Computed values

According to mBJ, F replacing O (FO) (next to 1 B and 1 P) in stillwellite-type barium borophosphate (1 out of 15) has a net spin moment of the cell of 1 μB and a largest spin moment on one atom of 0.388 μB.
At the rSCAN level, a neutral P vacancy in PdSi3P4 (space group I-42m) (32-atom cell) (remark: doubtful) shows a net spin moment of the cell of 0.185 μB and a largest spin moment on one atom of 0.034 μB.
According to r2SCAN, a neutral missing Al atom (VAl) in orthorhombic ordered In$_{0.5}$Ga$_{0.25}$Al$_{0.25}$N (space group Amm2, #38) (simulation box of 32 atoms) (remark: doubtful: the cell, or its vacuum, may be too small for this result) has a net spin moment of the cell of 1 μB and a largest spin moment on one atom of 0.334 μB.
According to SOGGA, a neutral vanadium antisite on the Mn site in cubic VWMoMn (space group F$\bar{4}$3m, #216) (simulation box of 32 atoms) (remark: doubtful: the moment doesn't fit the electron count, so bands are partly filled on this k-mesh) has a net spin moment of the cell of 0.622 μB and a largest spin moment on one atom of 0.175 μB.
At the r2SCAN+rVV10 level, a neutral Y vacancy in Sr2YAgSe4 (space group P2/m) (32-atom cell) (remark: doubtful: the moment doesn't fit the electron count, so bands are partly filled on this k-mesh) shows a net spin moment of the cell of 2.138 μB and a largest spin moment on one atom of 0.201 μB.
At the r2SCAN+D3(BJ) level, Bi replacing Te (BiTe) in monoclinic SbTeBr (space group C2/m, #12) (1 out of 12) (remark: doubtful: the moment doesn't fit the electron count, so bands are partly filled on this k-mesh) shows a net spin moment of the cell of 0.611 μB and a largest spin moment on one atom of 0.106 μB.
At the r2SCAN level, Cu replacing vanadium (Cu$_\text{V}$) in tetragonal lanthanum vanadate (space group I4$_{1}$/amd, #141) (1 out of 6) (remark: doubtful: two programs disagree under PBEsol) shows a net spin moment of the cell of 4 μB.
At the r2SCAN level, C substituting for N in a sheet of ZrNCl (1 in 8) (remark: doubtful: the moment doesn't fit the electron count, so bands are partly filled on this k-mesh) shows a net spin moment of the cell of 0.556 μB and a largest spin moment on one atom of 0.219 μB.
At the HSE12s level, Cl replacing O (ClO) (4-fold site) in orthorhombic NiCu$_{3}$O$_{6}$ (space group Cmmm, #65) (1 out of 18) shows a net spin moment of the cell of 10 μB and a largest spin moment on one atom of 1.336 μB.
According to r2SCAN+D3(BJ)-ATM, Sb substituting for Zn in ilmenite-type ZnTiO3 (space group R-3) (1 in 8) has a net spin moment of the cell of 1 μB and a largest spin moment on one atom of 0.120 μB.
At the HSE06 level, a neutral missing Au atom (VAu) in orthorhombic Cs$_{2}$Au$_{2}$SnS$_{4}$ (space group Fddd, #70) (simulation box of 36 atoms) shows a net spin moment of the cell of 1 μB and a largest spin moment on one atom of 0.318 μB.
According to PBEsol, Zr replacing Zn (ZrZn) (site 3 of 3) in 6H-zinc sulfide (space group P6$_{3}$mc, #186) (1 out of 18) (remark: doubtful: the moment doesn't fit the electron count, so bands are partly filled on this k-mesh) has a net spin moment of the cell of 1.875 μB and a largest spin moment on one atom of 0.986 μB.
According to PBEsol, Li replacing Cd (LiCd) (site 2 of 3) in monoclinic Cd$_{3}$PCl$_{3}$ (space group Pm, #6) (1 out of 12) (remark: doubtful) has a net spin moment of the cell of 0.333 μB and a largest spin moment on one atom of 0.069 μB.
According to r2SCAN, a neutral missing Ir atom (VIr) (site 2 of 3) in rhombohedral K$_{3}$Ir$_{2}$O$_{6}$ (space group R$\bar{3}$, #148) (simulation box of 44 atoms) (remark: doubtful) has a net spin moment of the cell of 3 μB.
At the r2SCAN+rVV10 level, a neutral Sn antisite on the S site (SnS) (next to 5 Pb) in orthorhombic Pb$_{3}$SnS$_{4}$ (space group Amm2, #38) (simulation box of 24 atoms) shows a net spin moment of the cell of 1.999 μB and a largest spin moment on one atom of 0.437 μB.
At the vdW-DF2 level, Sb replacing S (SbS) in tetragonal Li$_{2}$CuAsS$_{4}$ (space group I$\bar{4}$2m, #121) (1 out of 20) shows a net spin moment of the cell of 0.997 μB and a largest spin moment on one atom of 0.273 μB.
At the r2SCAN+D3(BJ) level, Hg replacing Na (HgNa) in monoclinic ordered CsNa$_{0.5}$Li$_{1.5}$As (space group Pm, #6) (1 out of 4) shows a net spin moment of the cell of 0.964 μB and a largest spin moment on one atom of 0.124 μB.
According to r2SCAN, a neutral missing O atom (VO) (site 1 of 4) in orthorhombic NaNpCO$_{5}$ (space group Pmn2$_{1}$, #31) (simulation box of 32 atoms) has a net spin moment of the cell of 8 μB and a largest spin moment on one atom of 2.160 μB.
At the rVV10 level, a neutral missing Bi atom (VBi) in rhombohedral Po$_{2}$Bi$_{2}$Se (space group R$\bar{3}$m, #166) (simulation box of 35 atoms) (remark: doubtful: the moment doesn't fit the electron count, so bands are partly filled on this k-mesh) shows a net spin moment of the cell of 0.513 μB and a largest spin moment on one atom of 0.079 μB.
According to WC, Ge replacing O (GeO) (site 4 of 5) in pseudowollastonite-type strontium metasilicate (1 out of 18) has a net spin moment of the cell of 2 μB and a largest spin moment on one atom of 1.179 μB.
According to PBEsol, a neutral Te antisite on the Zn site (TeZn) (next to 2 S and 2 Se) in orthorhombic ordered ZnS$_{0.25}$Se$_{0.5}$Te$_{0.25}$ (space group Amm2, #38) (simulation box of 32 atoms) (remark: doubtful: the moment doesn't fit the electron count, so bands are partly filled on this k-mesh) has a net spin moment of the cell of 0.666 μB and a largest spin moment on one atom of 0.204 μB.
According to AM05, As replacing S (AsS) (next to 3 Cd and 3 Pb) in rhombohedral Pb$_{3}$CdS$_{2}$Se$_{2}$ (space group R3m, #160) (1 out of 8) (remark: doubtful: the moment doesn't fit the electron count, so bands are partly filled on this k-mesh) has a net spin moment of the cell of 0.816 μB and a largest spin moment on one atom of 0.119 μB.
At the SCAN level, Ba replacing Rb (BaRb) in cubic Rb$_{2}$LiAlH$_{6}$ (space group Fm$\bar{3}$m, #225) (1 out of 8) (remark: doubtful) shows a net spin moment of the cell of 0.396 μB and a largest spin moment on one atom of 0.020 μB.
According to PBEsol, a neutral Mg vacancy (site 1 of 2) in Mg2Zn6S7Se (space group Cm) (32-atom cell) (remark: doubtful: the moment doesn't fit the electron count, so bands are partly filled on this k-mesh) has a net spin moment of the cell of 0.582 μB and a largest spin moment on one atom of 0.142 μB.